At the r²SCAN level, the (001) surface of perovskite LuGaO3 [Pnma] (10.3 Å film) shows an E_vac − E_CBM of 3.26 eV.
According to GAM, the orthorhombic Al3B2As5(100) surface [Imm2] (d_slab = 7.4 Å) has an E_vac − E_CBM of 4.39 eV.
According to r²SCAN+D3(BJ), the orthorhombic Cs2CaClI3(010) surface [Immm] (d_slab = 9.1 Å) has an E_vac − E_CBM of 1.33 eV.
According to HISS, carbon-site boron in a sheet of LiCN4H2O (substitution level 1/4) (remark: doubtful) has an E_vac − E_CBM of 3.58 eV.
At the optB86b-vdW level, the (110) surface of PbO2 [C2/m] (8.8 Å film) shows an E_vac − E_CBM of 6.59 eV.
According to PBEsol, the monoclinic Bi2Ge2O7(110) surface [C2/m] (d_slab = 5.7 Å) has an E_vac − E_CBM of 3.84 eV.
At the PBEsol level, the (100) surface of ZnO [Pnma] (8.5 Å film) shows an E_vac − E_CBM of 4.77 eV. Measurements on ZnO (P63mc) find an electron affinity of 4.35 eV (approximate).
At the LDA level, selenium-site phosphorus in a sheet of ordered MoSSe0.5Te0.5 (substitution level 1/6) (remark: doubtful) shows an E_vac − E_CBM of 5.00 eV.
At the HISS+SOC level, a (010) film of Tl2Se5 (about 12 Å thick, with S for the outermost Se) shows an E_vac − E_CBM of 4.37 eV.
At the HSE06 level, the tetragonal Cs2CaCl2I2(100) surface [I4/mmm] (d_slab = 5.4 Å) shows an E_vac − E_CBM of 1.37 eV.
At the r²SCAN level, the (100) surface of PbCd4Te5 [Imm2] (9.2 Å film) shows an E_vac − E_CBM of 3.55 eV.
At the rev-vdW-DF2 level, the monoclinic LaCN2F(110) surface [P21/m] (d_slab = 12.6 Å) shows an E_vac − E_CBM of 2.56 eV.
At the HSE12 level, a sheet of TaS2H [R3m] (4 layers) (remark: doubtful) shows an E_vac − E_CBM of 3.77 eV.
At the LDA level, the rhombohedral calcium titanium oxide(10-11) surface [R-3] (d_slab = 17.4 Å) shows an E_vac − E_CBM of 1.61 eV.
According to HSE06, the tetragonal Mg4MnSTe4(100) surface [I-4] (d_slab = 14.7 Å) has an E_vac − E_CBM of 3.93 eV.
According to HISS+SOC, the orthorhombic Cs2TlSb(100) surface [Imm2] (d_slab = 9.2 Å) has an E_vac − E_CBM of 1.05 eV.
According to r²SCAN, the wurtzite-stannite Li2CdGeS4(110) surface (d_slab = 10.2 Å) has an E_vac − E_CBM of 3.05 eV.
At the PBEsol+U level, the double perovskite La2MnNiO6(010) surface [P21/c] (d_slab = 10.8 Å) shows an E_vac − E_CBM of 4.48 eV.
According to HSE12, the alpha-TeVO4(001) surface [P21/c] (d_slab = 12.1 Å) has an E_vac − E_CBM of 3.83 eV.
According to rVV10, a sheet of monoclinic ThSe2Cl2 [C2/m] (3-layer) has an E_vac − E_CBM of 4.86 eV.
At the SCAN+rVV10 level, the tetragonal CdZn2SSe2(100) surface [I-4m2] (d_slab = 10.0 Å) shows an E_vac − E_CBM of 4.02 eV.
According to r²SCAN, the antifluorite magnesium germanide(110) surface (d_slab = 9.0 Å) has an E_vac − E_CBM of 3.32 eV.
According to PBEsol, the rhombohedral Cs3Rb2AuBi2(10-10) surface [R-3m] (d_slab = 5.5 Å) has an E_vac − E_CBM of 1.75 eV.
At the PBEsol+D3 level, a sheet of Ag2TeI6 shows an E_vac − E_CBM of 4.37 eV.